CuP2S6 (space group C2/c)
functional: r2SCAN meta-GGA
mean Bader charge (Cu): 0.66 e
mean Bader charge (P): 1.54 e
mean Bader charge (S): -0.62 e